First-principles data

monoclinic Cr2P4O13(100) surface in P2_1/c was studied in r²SCAN+U, where its surface energy equals 0.87 J/m2.
Within r2SCAN meta-GGA, orthorhombic MgCrVO4 in Imma is found to have a net moment of 0.14 μB/atom.
Within r2SCAN meta-GGA, PdSn2 in Fm-3m is found to have a density of 8.37 g/cm³, an energy above competing phases of -3 meV/atom, a cohesive energy of 3.85 eV/atom and a states at Fermi level of 0.35 per eV per atom.
Within r²SCAN+rVV10, rhombohedral Tl4ZrTe4 in R-3 is found to have an energy of formation of -0.59 eV/atom.